Computed values

Q: What does r2SCAN+SOC give for NbSi₆W₂ in Fmmm?
A: The volume per atom is 13.8 Å³ per atom.

Q: What does MACE-MPA-0 (machine-learned potential) give for CdF₄Rb₂ in I4/mmm?
A: The volume per atom is 20.7 Å³ per atom.

Q: What does r2SCAN give for ordered Mo₀.₅W₁.₅Ta in Cmm2?
A: The volume per atom is 16.5 Å³ per atom.

Q: What does HSE06 give for AlGaIn₂N₂P₂ in Amm2?
A: The volume per atom is 17.4 Å³ per atom.

Task: estimate the PET-OMat-S (machine-learned potential) result for MgSiTe₄Tl₂ in I-42m (remark: without LO-TO splitting).
Answer: highest phonon wavenumber at q = 0 (without LO–TO splitting) 336 cm⁻¹

Q: What does MACE-MPA-0 (machine-learned potential) give for HfSi in Cmcm?
A: The lowest ω_opt(Γ) (< 0 if imaginary) is 102.7 cm⁻¹.

Task: estimate the PET-OMat-S (machine-learned potential) result for Pt₆ScZn in P4/mmm.
Answer: lowest ω_opt(Γ) (< 0 if imaginary) 74.77 cm⁻¹

Task: estimate the HSE06 result for HfLi₂P₂ in P-3m1 (remark: without LO-TO splitting).
Answer: highest phonon wavenumber at q = 0 (without LO–TO splitting) 432 cm⁻¹